DFT results

Task: estimate the PBEsol result for Mg₃HgO₄ [No. 123] (remark: without LO-TO splitting).
Answer: highest phonon wavenumber at q = 0 (without LO–TO splitting) 573 cm⁻¹